DFT results

r²SCAN predicts that Ag4 Au3 (space group Immm) (+1.5% [100] uniaxial strain) has a longest distance from Ag to its first shell of neighbours of 2.947 Å and a mean transverse strain of -0.571 %.
r²SCAN gives Ag1 Al5 Nb1 W2 (space group C2) (ε_biax = -1% in the (100) plane) a longest distance from Ag to its first shell of neighbours of 2.994 Å and a strain normal to the (100) plane of 1.185 %.
r²SCAN gives Ag2 Cu2 Pd5 Sn3 (space group Imm2) (+1.2% [001] uniaxial strain) a longest distance from Ag to its first shell of neighbours of 3.194 Å and a mean transverse strain of -0.480 %.
r²SCAN gives Ag3 Al1 La2 (space group Fmmm) a longest distance from Ag to its first shell of neighbours of 2.859 Å.